DFT results

Compound	Space group	Case	Method	Remark	Result
NiO<sub>2</sub> (nickel dioxide)	P6<sub>3</sub>mc	-	r2SCAN+D3(BJ)	-	volume per atom 9.8 Å3/atom
RbCrSe<sub>2</sub>	R-3m	spin spiral with a rotation angle of 90°	HSE06 hybrid DFT	-	calculated band gap E<sub>g</sub> 2.04 eV
C<sub>2</sub>H<sub>8</sub>IN	C2/m	P = 4.5 GPa	rVV10	-	lowest optical-branch frequency at the BZ center (negative for an imaginary mode) 37.35 1/cm
K<sub>2</sub>HfHF<sub>5</sub>	Amm2	-	HSE06 hybrid DFT	-	calculated direct band gap 6.705 eV; median optical transition energy 14.03 eV
Hg<sub>2</sub>Mg<sub>3</sub>S<sub>4</sub>Se	I-4m2	-	PET-MAD-S 1.6 (machine-learned potential)	-	lowest optical-branch frequency at the BZ center (negative for an imaginary mode) 25.49 1/cm
SbNiF<sub>6</sub>	R-3	P = 3 GPa	r2SCAN meta-GGA	-	cell parameter a 4.934 Å; cell parameter along the c axis 14.12 Å; mass per unit volume 4.928 g cm⁻³; mean nearest-neighbor separation 1.982 Å
Ge2SSe	P4/mmm	-	PET-OMAD-S (machine-learned potential)	-	Voigt–Reuss–Hill shear modulus 34.75 GPa; VRH Young's modulus 88.51 GPa; C<sub>11</sub> 110.0 GPa; C<sub>12</sub> 72.13 GPa; C<sub>13</sub> 12.85 GPa; C<sub>33</sub> 169.9 GPa
CaMg5ZnCu	C2/c	-	HSE06 hybrid DFT	doubtful: it includes the strain energy of another functional's geometry	heat of formation -0.07 eV atom⁻¹